PbAl2S4(0 1 1) (space group Cccm)
functional: r2SCAN
surface energy per unit area: 0.21 J m-2